First-principles data

We ran GGA-PBEsol on Fe3Co4PtPd4 (Pmm2) ((010) biaxial strain, ε = -2.25%) and found that its calculated Eg is 0.00 eV.

When monoclinic HfO2 (at 3 GPa) is calculated with HSE06@PBE, the calculated Eg is 5.97 eV. Measurements on HfO2 (monoclinic, P21/c) at ambient pressure find a band gap of 5.7 eV.